{"compound": "LiCu", "space_group": "R-3m", "method": "GGA-PBE", "volume [Å^3/atom]": 13.0}
{"compound": "Sr2ZrSnO6", "space_group": "P4/mbm", "method": "GGA-PBE", "volume [Å^3/atom]": 14.0}